amorphous InGaZnO₄ surface at a coverage of 6.9 OH per nm², Al atom (in CH3Al; bonded to C, and to 3 O of the surface) of the adsorbed product of the step O-H* + O-AlMe2* → (O)2AlMe* + CH4 (earlier: AlMe3 monomer binds at O-H and loses Me as CH4), surface concentration Γ = 0.86 nm⁻² by PBEsol ΔSCF on r2SCAN+rVV10 geometries (remark: its lab check passed, but had no case like this; one small patch, and a learned potential made the glass; the surface is metastable, as it has a lower form; its calibration, in a metal, may not carry over; the product may have lower forms) => core-level Al 2p3/2 binding energy (from the vacuum level of the adsorbate-free surface, calibrated to one measured line) 78.04 eV
a-SiO₂ with a surface OH coverage of 4.1 per nm², reaction Ru(tmm)(CO)3 → Ru(tmm)(CO)2* + CO (Ru(tmm)(CO)3 = tricarbonyl(trimethylenemethane)ruthenium) at a full inhibitor layer of CF3COOH (bound by CF3COOH + OH* → C2O2F3* + H2O; 3.4 per nm²), less one molecule per cell,, 1.45 nm² of surface per supercell by ωB97M-V//r2SCAN+rVV10 (remark: not checked against measurements; one patch of a glass that a learned potential made; the slab has a lower form) => reaction energy (from the separated reactants to the adsorbed products) 0.76 eV, reaction energy (from the separated reactants to the separated products) 0.92 eV